First-principles data

1. diamond cubic Si (Fd-3m), complex of a substitutional gold impurity and a substitutional carbon impurity, charge state +1, Cs symmetry, close to C3v: HSE06 at r2SCAN's lattice average distance between the defect C and its 3 neighbouring Si atoms in a supercell of 64 lattice sites sampled at a single k-point 1.959 Å